Simulation summary

| Compound | Space group | Theory | Remark | Energy of mixing from Cu2HfP2 and Ag2HfP2 in the P-3m1 structure [meV/atom] |
|---|---|---|---|---|
| CuAgHfP2 | Cm | AM05 | doubtful: it includes the strain energy of another functional's geometry | 39.59 |
| CuAg3Hf2P4 | Cm | PBEsol | doubtful: the cell and its end members may not have kept one structure | 20.73 |